Computed values

film of silicon nitride (0001) [P6_3/m] on MgAl2Se4 (0001) [R-3m] by r2SCAN+rVV10 -> interfacial work of separation 0.398 J/m2, minimum distance across the interface d_min 2.69 Å, interface dipole barrier 1.68 eV
film of cadmium selenide (100) [F-43m] on gallium oxide (100) [C2/m] by r2SCAN+rVV10 -> interfacial work of separation 0.541 J/m2, minimum distance across the interface d_min 2.36 Å, interface dipole barrier -0.0180 eV
film of titanium trisulfide (10-1) [P2_1/m] on molybdenum ditelluride (0001) [P6_3/mmc] by r2SCAN+rVV10 -> interfacial work of separation 0.356 J/m2, minimum distance across the interface d_min 3.46 Å, interface dipole barrier 0.194 eV
film of carbon (100) [Fd-3m] on barium telluride (100) [Fm-3m] by r2SCAN+rVV10 -> interfacial work of separation 0.621 J/m2, minimum distance across the interface d_min 3.21 Å, interface dipole barrier 1.01 eV
film of Co2FeGa (111) [Fm-3m] on boron nitride (110) [F-43m] by r2SCAN+rVV10 (remark: this method failed a lab check: work of separation) -> interfacial work of separation 2.27 J/m2
P-3m1 Sb2Te(0001) on Fm-3m Cu(111) by r2SCAN+rVV10 -> interfacial work of separation 1.41 J/m2, minimum distance across the interface d_min 2.67 Å, ΔΦ (Sb2Te relative to Cu) -0.445 eV
film of magnesium molybdate (110) [C2/m] on lanthanum oxyfluoride (100) [P4/nmm] by r2SCAN+rVV10 -> interfacial work of separation 0.751 J/m2, minimum distance across the interface d_min 1.96 Å, interface dipole barrier 1.29 eV
film of gallium selenide (0001) [P6_3/mmc] on copper aluminum disulfide (101) [I-42d] by r2SCAN+rVV10 -> interfacial work of separation 0.214 J/m2, minimum distance across the interface d_min 3.36 Å, interface dipole barrier -0.0641 eV